Computed values

Q: What does DFT-PBEsol give for AgAlCl6K2 in Fm-3m (+0.8% biaxial strain in the (001) plane)?
A: The calculated lowest direct band-gap energy E_dir is 2.018 eV.